First-principles data

Nb2Ag (space group I4/mmm, #139) by BEEF-vdW => volume 18 Å3/atom
HfTiS4 (space group Imma) by PET-OMAD-S (machine-learned potential) => volume 20 Å3/atom